Simulation summary

When Ba₂CaSn₂O₇ (I4/mmm) (at 10 GPa) is calculated with DFT (r2SCAN), the volume per atom is 14.0 A^3/atom.

We ran DFT-PBEsol on KBeP (P63/mmc) and found that its volume per atom is 20.3 A^3/atom.

When Na2SrSe2 (P-3m1) (-2% biaxial strain in the (11-20) plane) is calculated with MACE-MPA-0+D3(BJ) (machine-learned potential), the volume per atom is 26.3 A^3/atom.

When Mg₅Y (P6/mmm) is calculated with DFT-PBEsol, the volume per atom is 24.6 A^3/atom.